{"compound": "PtO", "space_group": "Fm-3m", "method": "HSE", "remark": "doubtful: it includes the strain energy of another functional's geometry", "ΔE (vs. P42/m phase) [meV per atom]": 993.4}